DFT results

interstitial H near the interface of HfO2/SiO2 on Si0.5Ge0.5(001) strained to Si, 0.6 Å into the amorphous SiO2 from interface 1, the upper (001) face of Si0.5Ge0.5 against SiO2, bonded to 1 Ge + 1 Si at charge +1, bonded to 1 Si at charge -1 / HSE06 (remark: one site in one model; shallow levels aren't counted; its rebonding leaves an atom further out short of a bond; its depth differs with its charge) / stable charge with the Fermi level at the VBM of Si0.5Ge0.5 1 e / stable charge with the Fermi level at the CBM of Si0.5Ge0.5 -1 e
a Si vacancy near the interface of pseudomorphic Si0.5Ge0.5 on Si(001), 2.1 Å into the Si0.5Ge0.5 from interface 1, at a site bonded to 1 Ge + 3 Si / HISS (remark: one site in one model; shallow levels aren't counted) / stable charge with the Fermi level at the VBM of Si0.5Ge0.5 0.00 e / stable charge with the Fermi level at the CBM of Si0.5Ge0.5 -2 e
interstitial H near the interface of SiO2 on relaxed Si0.5Ge0.5(001), 8.6 Å into the Si0.5Ge0.5 from interface 1, bonded to 2 Si at charge +1, bonded to 1 Si at charge -1 / HISS (remark: one site in one model; shallow levels aren't counted) / stable charge with the Fermi level at the VBM of Si0.5Ge0.5 1 e / stable charge with the Fermi level at the CBM of Si0.5Ge0.5 -1 e